First-principles data

formula; system; functional; ΔE_mix vs. isostructural 2D Sb2OS2 and 2D Bi2OS2 [meV/atom]
Bi3SbO2S4; 2D slab; SevenNet-l3i5 (machine-learned potential); -30.29
BiSbOS2; 2D slab; DFT (PBEsol); 2.711